Formula; Symmetry; System; Method; Remark; Result
Gd₃In₅O₁₂; P3̄m1; -; r²SCAN; -; volume 14.3 Å³/atom
LiMg₂Si₄N₇; P2₁; -; HSE; -; formation energy -1.24 eV/atom
Ir2WO6; P321; (02-21) surface; r²SCAN; may be polar; surface energy 1.79 J/m2
Sc₂Ir; I4/mcm; -; r²SCAN; -; "density 7.78 g/cm³; energy above competing phases 27 meV/atom; cohesive energy 5.87 eV/atom; states at Fermi level 1.11 per eV per atom"
NiSi2S5; I212121; -; r²SCAN+rVV10; -; computed least direct gap 0.97 eV
Fe₂NbN₂; P3̄; -; r²SCAN+rVV10; -; formation energy -0.35 eV/atom
LaRhB; Pnma; -; r²SCAN; -; computed band gap 0.00 eV
Li₃NiScVMo₂O₈; C222; -; r²SCAN+U; -; volume 9.8 Å³/atom
Ba₂Si₅N₈(100) slab; Pmn2₁; -; r²SCAN; -; ionization potential 5.04 eV
CuPdO2; I41/amd; -; r²SCAN+U; -; formation energy -0.74 eV/atom
Mn₂Au₃Si; P4/nmm; -; r²SCAN; -; "density 12.54 g/cm³; energy above competing phases 91 meV/atom; cohesive energy 3.76 eV/atom; states at Fermi level 0.35 per eV per atom"
L21 Rh₂MnSi; -; -; r²SCAN+rVV10; -; "largest atomic moment 3.81 μB; magnetisation 1.12 T; size of the spin polarisation at Fermi level 88 %; lead of parallel spins over the best other order 97 meV per magnetic atom"